DFT results

Crystal & Space group & Theory & Mean atomic volume [A^3/atom] \\
\hline
ZrIr2Ga & P4/mmm & r2SCAN & 15.8 \\